Computed values

We ran transition-state theory on rev-vdW-DF2 on r2SCAN+rVV10 geometries on one NO molecule on free-standing pristine hexagonal bilayer SiO2 (remark: not checked against measurements; rough, by a factor of ten or more; no tunnelling) and found that its log10(k/s⁻¹) for crossing the permeation barrier, per pore, from the gas at 1 bar and 25 °C is -4.9 and its log10(k/s⁻¹) for crossing the permeation barrier, per pore, from the gas at 1 bar and 400 °C is 0.6.

We ran transition-state theory on RPBE-D3(0) on r2SCAN+rVV10 geometries on one H2S molecule on free-standing nanoporous graphene (one C6 ring removed, 6 pore-edge C atoms replaced by N) (remark: not checked against measurements; assumes that the spin changes freely; the molecule can also react with the sheet; rough, by a factor of ten or more; no tunnelling) and found that its log10(k/s⁻¹) for crossing the permeation barrier, per pore, from the gas at 1 bar and 25 °C is -11.8 and its log10(k/s⁻¹) for crossing the permeation barrier, per pore, from the gas at 1 bar and 400 °C is -2.4.